First-principles data

We ran r²SCAN+rVV10 on GeCl4 on clean α-Al2O3(0001) (0.73 intact molecules per nm²) (remark: at best metastable, as a reacted form is lower in r2SCAN+rVV10) and found that its length of the shortest adsorbate-to-surface Cl-Al bond is 2.74 Å and its maximum adsorption-induced Ge–Cl bond length change is 0.019 Å.